DFT results

Task: estimate the r2SCAN+SOC result for the neutral point defect V_Y (8-fold site) in GaRu4Y5 (space group P4/mmm) (40-atom supercell, elemental reference states) (remark: doubtful: it includes the strain energy of another functional's geometry).
Answer: formation energy E_f 5.49 eV

Q: What does r²SCAN give for AgRbC2 (space group P4/mmm)?
A: The VRH shear modulus G is 13.70 GPa, the modulus of elasticity (Hill average) is 35.58 GPa, the elastic stiffness constant C11 is 26.31 GPa, the elastic stiffness constant C12 is 14.82 GPa, the elastic stiffness constant C13 is 1.43 GPa and the elastic stiffness constant C33 is 267.9 GPa.

Task: estimate the HSE06 result for the (100) facet of MgCs2Cl4 (space group I4/mmm) (film 7.6 angstroms in thickness).
Answer: valence band maximum below the vacuum level 6.43 eV

Q: What does optB88-vdW give for SnGe11 (space group Pm)?
A: The N(E) within ~0.4 eV of E_F is 0.070 states/eV per atom.

Task: estimate the PBEsol result for Ir5VNb4 (space group P4/mmm).
Answer: bulk modulus K 284 GPa

Q: What does r²SCAN give for TlPrTe2 (space group R-3m)?
A: The atomic volume is 37.1 Å³/atom.

Task: estimate the optB88-vdW result for a (10-10) film of MgIr2Sn2 (about 12 Å thick (on the ordered crystal's own axes)).
Answer: work function 4.82 eV

Q: What does r2SCAN+D3(BJ)-ATM give for the neutral point defect Si_i in PdTi8Si2Sb4 (space group C2) (30-atom supercell, elemental reference states)?
A: The formation energy E_f is 1.32 eV.

Task: estimate the rVV10 result for an atomically thin sheet of ReMoS4 (space group Cm) (layer count 1).
Answer: electron affinity 4.54 eV

Q: What does HISS give for Y3Pd2 (space group R-3)?
A: The N(E) within ~0.4 eV of E_F is 0.777 states/eV per atom.

Task: estimate the PBEsol result for the point defect In_Fe in a sheet of Ga2Fe2S5 (substituted fraction x = 1/8) (remark: not the ground state; doubtful).
Answer: work function 4.09 eV

Task: estimate the PET-OMAD-S (machine-learned potential) result for the point defect Li_Ga in GaPt2Ca2 (space group P-1) (substituted fraction x = 1/6).
Answer: substitution energy 0.93 eV

Task: estimate the HSE06 result for the neutral point defect Bi_As (5-fold site) in BiAg4Ba2As3 (space group P-4m2) (30-atom supercell, elemental reference states) (remark: doubtful: it includes the strain energy of another functional's geometry).
Answer: formation energy E_f 0.53 eV

Task: estimate the r²SCAN result for the point defect Nb_Ta in Al4Ir5Ta (space group P4/mmm) (substituted fraction x = 1/4).
Answer: lattice parameter a 2.938 Å, c-axis length 16.06 Å, average bond length at the dopant site (12 nearest neighbors) 2.866 Å and relative variation of the volume per atom 0.041 %

Q: What does PBEsol give for FeSnMgF6 (space group C2)?
A: The atomic volume is 14.0 Å³/atom.

Task: estimate the optB88-vdW result for a neutral Sb vacancy in La2Pt2SbP (space group P3m1) (24-atom cell, from the pure elements) (remark: doubtful: it includes the strain energy of another functional's geometry).
Answer: formation energy E_f 0.57 eV